DFT results

[scalar-relativistic r2SCAN] two-atom system of uncharged Ne and Sc in free space, lowest electronic state found, spin-unrestricted (remark: spin-contaminated, so the true ground state's may differ): number of unpaired electrons (nα − nβ) at r = 3 Å = 1, number of unpaired electrons (nα − nβ) at r = 3.25 Å = 1
[ωB97X-D3(BJ)] formation of [IrH(acac)I] from [Ir(acac)] and HI by gas-phase oxidative addition, acac: acetylacetonate: ΔS_rxn at 298 K and 1 bar = -134.3 J/(mol K), change in zero-point energy on reaction = 8.8 kJ mol⁻¹
[r2SCAN+rVV10 on r2SCAN geometries] Si0.5Ge0.5(100)-p(2×2) (clean, buckled dimers), recoil ejection of Ge from the surface, kick along the outward normal to the Ge atom, which has 2 Ge-Ge and 1 Ge-Si bonds to the surface and is outermost, 1.22 nm² cell at 0 K (remark: not checked against measurements): frozen-geometry removal energy E_rem of neutral Ge = 5.62 eV
[r2SCAN] amorphous In-Ga-Zn oxide (In:Ga:Zn = 2:1:2), In atom (neighbours O at 2.04, 2.08, 2.13, 2.16 and 2.18 Å; nearest metal Zn at 3.01 Å; 4.5 Å from the defect) at interstitial H (charge 0; as H on metal; nearest metals Zn at 1.7 Å, Ga at 3.0 Å, Zn at 3.4 Å, In at 3.4 Å and In at 3.5 Å) (remark: a learned potential made the glass; the structure isn't a minimum in HSE06; this method's Ga and In couplings were 30 to 70% too small in two measured radicals; the isotropic part lacks core polarization; this form is never the stable one in HSE06): ¹¹⁵In hyperfine tensor average (Axx + Ayy + Azz)/3 = -35.5 MHz, principal ¹¹⁵In hyperfine coupling constant of least magnitude = -32.4 MHz, ¹¹⁵In hyperfine interaction along the principal axis of second-strongest coupling = -36.7 MHz, A_max(¹¹⁵In) (hyperfine principal value of largest magnitude) = -37.5 MHz
[LDA] anatase TiO2 co-doped with 1 Ga substituting for Ti and 1 interstitial H per 8 formula units, lowest arrangement found, stress-free, space group P1, the ideal anatase cell's axes a ≤ b (remark: the same calculation in r2SCAN+rVV10 missed its lab check): a-axis soft-mode frequency = 257 1/cm, b-axis soft-mode frequency = 159 1/cm, soft-mode frequency along the c axis = 318 1/cm, soft-mode share of the a-axis lattice permittivity = 0.42, fractional soft-mode contribution to ε_ion along b = 0.14, soft-mode fraction of the ionic dielectric constant along c = 0.26
[ωB97M-V without VV10//ωB97X-D3(BJ)] gaseous InMe2(OAc), name: (acetato)dimethylindium: magnitude of the dipole moment = 0.42 D
[HSE06] O interstitial in amorphous InGaZnO4 (cooling rate 270 K/ps), at a site where it rests at charge 0 as a peroxide ion, with O bonded to In at 2.17 Å, In at 2.23 Å, In at 2.24 Å, and O bonded to Ga at 1.90 Å, In at 2.25 Å (remark: a learned potential made the glass; not checked against measurements, and a related check on crystals missed; one site in one model): charge-state transition level (0/2-) referenced to the VBM = 1.33 eV
[rev-vdW-DF2//r2SCAN+rVV10] otherwise H-covered Si0.75Ge0.25(001)-2×1, strained to the lattice of Si (−1.0%), reaction Ge2H6(g) → GeH3* + GeH3* (dissociative adsorption; GeH3 goes to the Ge atom and GeH3 to the Si atom) at the two atoms of one dimer (bare Si and bare Ge), 2.36 nm² cell (remark: not checked against measurements; one random arrangement of the alloy; other bonds change too; the product isn't quite the equation's): reaction energy from separated reactants to product = -0.95 eV